{"formula": "SO3", "sg": "P21/c", "case": "Se substituting for S, 1 in 8", "xc": "GW (G0W0 from r²SCAN)", "calculated widest DOS gap near the Fermi level EF [eV]": 7.471, "calculated gap between the highest occupied and lowest unoccupied levels [eV]": 7.471}
{"formula": "Ag4TeO4S", "sg": "P213", "case": "Se substituting for S, 1 in 4", "xc": "hybrid DFT (HSE06)", "calculated widest DOS gap near the Fermi level EF [eV]": 1.507, "calculated gap between the highest occupied and lowest unoccupied levels [eV]": 1.507}
{"formula": "FeAl3", "sg": "P42/mnm", "xc": "M05-2X", "calculated widest DOS gap near the Fermi level EF [eV]": 2.268, "calculated gap between the highest occupied and lowest unoccupied levels [eV]": 2.268}
{"formula": "TlThTe2Cl", "sg": "P-1, triclinic", "case": "Br substituting for Cl (Br_Cl), 1 in every 6 substituted", "xc": "r²SCAN+rVV10", "calculated widest DOS gap near the Fermi level EF [eV]": 1.795, "calculated gap between the highest occupied and lowest unoccupied levels [eV]": 1.795}
{"formula": "HgCd2Se3", "sg": "P21, monoclinic", "case": "neutral Cd-on-Hg antisite (Cd_Hg), 24-atom supercell", "xc": "GAM", "calculated widest DOS gap near the Fermi level EF [eV]": 0.350, "calculated gap between the highest occupied and lowest unoccupied levels [eV]": 0.350}
{"formula": "AlBN2", "sg": "Imm2, orthorhombic", "case": "In substituting for B (In_B) (site 3 of 3), x_In = 25%", "xc": "HSE06+D3(BJ)", "calculated widest DOS gap near the Fermi level EF [eV]": 2.610, "calculated gap between the highest occupied and lowest unoccupied levels [eV]": 2.610}
{"formula": "W2Ba3O9", "sg": "R-3c, rhombohedral", "case": "Rb substituting for Ba (Rb_Ba), 1 in every 6 substituted", "xc": "DFT (r2SCAN)", "calculated widest DOS gap near the Fermi level EF [eV]": 3.166, "calculated gap between the highest occupied and lowest unoccupied levels [eV]": 0.803}
{"formula": "VLa2MgO6", "sg": "R-3, rhombohedral", "case": "neutral O vacancy (Vac_O), 30-atom supercell", "xc": "hybrid DFT (HSE06)", "remark": "doubtful", "calculated widest DOS gap near the Fermi level EF [eV]": 1.352}
{"formula": "Zn4MgS3Te2", "sg": "Cm, monoclinic", "case": "neutral Te vacancy (V_Te) (next to 3 Mg and 1 Zn), 30-atom supercell", "xc": "hybrid DFT (HSE06)", "calculated widest DOS gap near the Fermi level EF [eV]": 0.906, "calculated gap between the highest occupied and lowest unoccupied levels [eV]": 0.906}
{"formula": "wolframite-type TaScO4", "case": "Cr substituting for Sc (Cr_Sc), 1 in every 4 substituted", "xc": "DFT-PBEsol", "calculated widest DOS gap near the Fermi level EF [eV]": 1.586, "calculated gap between the highest occupied and lowest unoccupied levels [eV]": 1.586}
{"formula": "CrSbSe", "sg": "P213, cubic", "case": "neutral Se-on-Cr antisite (Se_Cr), 24-atom supercell", "xc": "hybrid DFT (HSE06)", "calculated widest DOS gap near the Fermi level EF [eV]": 0.588, "calculated gap between the highest occupied and lowest unoccupied levels [eV]": 0.000, "total spin moment per cell [μ_B]": 22, "largest atomic spin magnetic moment [μ_B]": 3.452}
{"formula": "In5GaN6", "sg": "Cm", "case": "neutral N vacancy (site 1 of 6), 36-atom cell", "xc": "hybrid DFT (HSE06)", "calculated widest DOS gap near the Fermi level EF [eV]": 1.723, "calculated gap between the highest occupied and lowest unoccupied levels [eV]": 0.000}